Calculated properties

crystal & symmetry & system & method & remark & result & expt. \\
\hline
ordered PtS0.5Se1.5 & - & two-dimensional (2D) nanosheet & PBEsol & - & calculated largest energy gap near the Fermi level 1.377 eV; calculated HOMO-LUMO energy gap ΔEHL 1.377 eV & - \\
monoclinic Sc6Fe3Zn3B2C & No. 12 & - & GAM & - & net magnetic moment μ 0.14 Bohr magnetons per atom & - \\
tetragonal Mn2Co4Au2N & No. 139 & - & OFR2 & - & net magnetic moment μ 1.23 Bohr magnetons per atom & - \\
SnGeO3 & P21/c & sheet, 1 layer & HSEsol+SOC & - & electron effective mass m* 0.65 m₀ & - \\
tetragonal K2O & No. 136 & - & GW (G₀W₀@r2SCAN) & - & calculated E_gap 1.75 eV & - \\
Ga3Al3N5P & Pm & neutral N vacancy (site 5 of 5), 24-atom cell & r²SCAN & - & mean outward relaxation of the nearest neighbours around the defect -0.012 Å; largest displacement magnitude among host-lattice atoms 0.197 Å & - \\
stannite Cu2CdSnS4 & - & cobalt replacing copper, 1 in 8 & sX-LDA & doubtful: the moment doesn't fit the electron count, so bands are partly filled on this k-mesh & calculated largest energy gap near the Fermi level 1.135 eV; calculated HOMO-LUMO energy gap ΔEHL 0.000 eV; total magnetization of the cell 2.75 μB; largest local spin magnetic moment μ_spin 2.764 μB & undoped Cu2CdSnS4 (tetragonal, I-42m): band gap = 1.39 eV \\
Y2AgSe & Cmcm & (001) surface, 8.3 Å film & LDA & - & D(E) averaged from about 0.2 eV below to about 0.2 eV above EF 0.753 states/eV per atom & - \\